First-principles data

- H-Si(111) surface with each top Si atom singly terminated, etch step (*Si)3Si(OH) + HF(g) → (*Si)2SiF(OH) + *SiH (HF breaking the Si-Si back bond), in-plane cell area of 1.15 nm²: HSE06-D3(BJ)//r²SCAN+rVV10 with a ωB97M-V cluster correction (remark: not checked against measurements) adsorption energy of the pre-reaction complex (negative if exothermic) -0.41 eV, energy of the product state with respect to the non-interacting reactants -0.58 eV
- alpha-cristobalite SiO2 (101) surface, single silanol coverage 4.9 /nm², reaction O-Hf(OEt)3* + H2O → O-Hf(OH)(OEt)2* + EtOH (co-reactant's ligand exchange; following O-H* + Hf(OEt)4 → O-Hf(OEt)3* + EtOH; the grafted Hf is bonded to one O and one OH of the surface), surface supercell of 1.63 nm²: RPBE//r²SCAN+rVV10 (remark: not checked against measurements) precursor-state adsorption energy before reaction (negative = bound) -0.40 eV, reaction energy from separated reactants to separated products -0.11 eV, reaction energy at the most stable site found, from separated reactants to separated products -0.19 eV, E_rxn with the gaseous product still adsorbed, relative to the separated reactants -0.32 eV, E_des of the gaseous product 0.21 eV
- amorphous HfO2 with 6.7 F per nm², ligand transfer F* + SiHCl(CH3)2 → H* + SiFCl(CH3)2, which hands H to a top Hf atom (originally bonded to 5 F and 1 O), 1.19 nm² cell: rev-vdW-DF2//r²SCAN+rVV10 (remark: not checked against measurements; one patch of a glass that a learned potential made; the surface is metastable, as it has a lower form) adsorption energy of the unreacted molecule (negative = exothermic) -0.85 eV, reaction energy from the separated reactants to the separated products 0.75 eV, energy change from the separated reactants to the products as adsorbed, desorption not included 0.48 eV, desorption energy (E_des) of the gas-phase product 0.27 eV
- 4H-SiC(0001) with a monolayer of H (one on each outermost Si atom), etch step (*C)3SiH + CF3(g) → (*C)3Si• + CHF3(g) (CF3• taking H), in-plane cell area of 0.98 nm²: HSE06-D3(BJ)//r²SCAN+rVV10 with a CCSD(T) cluster correction (remark: not checked against measurements; on the hexagonally stacked one of this polytype's two terraces) adsorption energy of the pre-reaction complex (negative if exothermic) -0.14 eV, reaction energy from separated reactants to separated products -0.71 eV, energy of reaction from infinitely separated reactants to surface-bound products prior to desorption -0.84 eV, desorption energy of the gas-phase product 0.13 eV